Calculated properties

interstitial carbon in the asymmetric Σ75 52.2° grain boundary (3 4̄ 0)/(2 1̄1 10) of body-centred cubic molybdenum, MLIP stability rank 11/140 (rank 1 most stable), solute coverage 0.67 atoms/nm² | PBEsol (remark: not checked against measurements) | segregation energy vs. lowest-energy bulk site in Mo (E_seg < 0: bound) -1.62 eV